Simulation summary

r²SCAN gives monoclinic Sn₂Ge₄Te₃S₃ (Pm, #6) (remark: doubtful: it includes the strain energy of another functional's geometry) an alloy formation enthalpy from the P21/m parent compounds SnGe₂Te₃ and SnGe₂S₃ of 18.53 meV atom⁻¹.